First-principles data

Calculations on titanium indium tin germanide (Ti<sub>4</sub>In<sub>2</sub>Sn<sub>5</sub>Ge) [Cm, monoclinic] with vdW-DF-C09 yield a near-Fermi-level density of states (DOS, window half-width ≈ 0.4 eV) of 0.494 states/eV per atom.
Calculations on intermetallic ZrCo<sub>3</sub> [Pm-3m, cubic] (constrained to the ZrIr<sub>3</sub> lattice) with PBEsol yield a mean nearest-neighbour (NN) spacing of 2.782 angstrom and a mean distance between the cobalt site and the 12 closest atoms of 2.782 angstrom.
Calculations on Ce2S2Te [P-3m1] with PBEsol yield a bulk modulus B<sub>0</sub> of 57 GPa.
Calculations on niobium selenide (Nb<sub>3</sub>Se<sub>2</sub>) [I4/mmm, tetragonal] ((001) in-plane biaxial strain of +2%) with r2SCAN+D3(BJ) yield a near-Fermi-level density of states (DOS, window half-width ≈ 0.2 eV) of 0.427 states/eV per atom, a ΔE vs. the undeformed cell of 16.86 meV/atom and a direction-averaged in-plane stress σ<sub>ip</sub> (positive for tension) of 7.076 GPa.
Calculations on intermetallic Ba<sub>6</sub>MgHg [I4/mmm, tetragonal] with r2SCAN+SOC yield a near-Fermi-level density of states (DOS, window half-width ≈ 0.2 eV) of 1.220 states/eV per atom.
With PBEsol, we obtain for Ba2LaNbO6 [C2/m] (+3% uniaxial strain along [010], other dimensions held) (remark: doubtful: two programs disagree under PBEsol) a ΔE vs. the undeformed cell of 7.821 meV/atom.
Calculations on barium lithium antimonide (BaLi<sub>4</sub>Sb<sub>2</sub>) [R-3m, rhombohedral] with MACE-MPA-0 (machine-learned potential) yield a lowest q = 0 optical phonon frequency ν<sub>opt</sub> (minus sign if imaginary) of 59.75 cm-1.
Calculations on intermetallic Nb<sub>2</sub>Ru<sub>3</sub>Mo<sub>4</sub> [P-3m1, trigonal] with r2SCAN yield an E<sub>f</sub> of 0.08 eV per atom.
Calculations on Ba<sub>2</sub>Cu<sub>2</sub>AsSbF<sub>2</sub> [P4mm, tetragonal] with vdW-DF-cx yield a near-Fermi-level density of states (DOS, window half-width ≈ 0.2 eV) of 0.362 states/eV per atom.
With HSEsol, we obtain for intermetallic CoCu<sub>4</sub>Al<sub>2</sub> [R-3m, rhombohedral] a calculated electronic band gap of 0.00 eV.
With r2SCANh, we obtain for In<sub>2</sub>Al<sub>2</sub>PSb<sub>3</sub> [P-4m2, tetragonal] a calculated minimum direct band gap of 1.266 eV.
With LDA, we obtain for Cu<sub>2</sub>ZrSe<sub>2</sub>Te [Imm2, orthorhombic] (remark: doubtful: it includes the strain energy of another functional's geometry) an E<sub>f</sub> of -0.45 eV per atom.
Calculations on C<sub>2</sub>I<sub>4</sub>O<sub>2</sub>Pt<sub>2</sub> [C2/c, monoclinic] ((001) in-plane biaxial strain of -1.5%) with r2SCAN+D3(BJ) yield a lattice parameter a of 10.51 angstrom, a lattice constant b of 8.836 angstrom, a c lattice constant of 13.19 angstrom, a mass density of 5.549 g/cm^3, a mean nearest-neighbour (NN) spacing of 1.879 angstrom and a smallest first-neighbour distance of platinum of 1.845 angstrom.
Calculations on Hf3B4 [Immm] (at 10 GPa) with PET-OMat-S (machine-learned potential) yield a volume per atom of 11.1 Å3/atom.
Calculations on intermetallic AuCuZn<sub>2</sub> [Pmmn, orthorhombic] ((001) in-plane biaxial strain of -2.4%) with HSEsol yield a near-Fermi-level density of states (DOS, window half-width ≈ 0.2 eV) of 0.220 states/eV per atom.
Calculations on TiSi2O6 [C2] with r2SCAN yield a volume per atom of 14.3 Å3/atom.
With PET-OMat-S (machine-learned potential), we obtain for intermetallic LiTiRhPb [F-43m, cubic] a longitudinal wave speed c<sub>L</sub> in a polycrystal of 4.312 km s⁻¹, a transverse wave speed c<sub>T</sub> in a polycrystalline solid of 2.097 km s⁻¹ and a Debye temperature (elastic) of 276.2 K.
Calculations on Hf4InC2Sb [P-6m2] (at 7.5 GPa) with SevenNet-l3i5 (machine-learned potential) yield a volume per atom of 16.8 Å3/atom.
With EV93, we obtain for Ga<sub>2</sub>PAs [P-3m1, trigonal] a near-Fermi-level density of states (DOS, window half-width ≈ 0.4 eV) of 0.357 states/eV per atom.
Calculations on BaAg2VTeS2Se [P1] with LDA yield a near-Fermi-level density of states (DOS, window half-width ≈ 0.2 eV) of 0.430 states/eV per atom, a spin polarisation in the vicinity of the Fermi level of 99.42 % and a largest atomic spin magnetic moment of 1.074 μ_B.
With r2SCAN, we obtain for Sc2PtAgAl4 [Amm2] a volume per atom of 17.6 Å3/atom.
Calculations on intermetallic MoPt<sub>3</sub>Cu<sub>2</sub> [P4/mmm, tetragonal] ((001) in-plane biaxial strain of -1%) with r2SCAN-L yield a volume per atom of 14.2 Å3/atom.
With HSE06, we obtain for HgCdSeTe [P-4m2, tetragonal] a calculated electronic band gap of 0.53 eV.
Calculations on barium silver copper antimonide (Ba<sub>2</sub>AgCu<sub>4</sub>Sb<sub>3</sub>) [P-4m2, tetragonal] with r2SCAN yield a volume per atom of 22.9 Å3/atom.